Simulation summary

compound  system  functional  density of states within about 0.2 eV of the Fermi energy [states/eV per atom]
La₅P₄As  (001)-oriented slab, ~11 Å thick ({110} of the parent cubic lattice)  PBEsol+SOC  0.365